Compound, Space group, Case, Theory, Remark, Isotropic ¹⁷O HFCC [MHz], Anisotropic ¹⁷O hyperfine coupling constant b (A∥ = a + 2b) [MHz], Quadrupolar coupling constant χ of oxygen-17 [MHz], η_EFG, Spin density integrated over the atom's Voronoi cell [electrons], Integrated p spin density inside the atomic PAW sphere [electrons]
polar orthorhombic HfO2, "Pca2_1, no. 29", "complex of H in an interstitial position and a Ta-on-Hf substitution, charge -1, spin 1/2, about C1 symmetry, nucleus: O with 2 Hf at 2.05 to 2.11 Å, 1 Ta at 2.06 Å and 1 H at 2.28 Å, 2.06 Å from the atom with the most spin", HSE06, the electron may be partly the host's own, -1.88, -6.13, 2.82, 0.48, 0.053, 0.017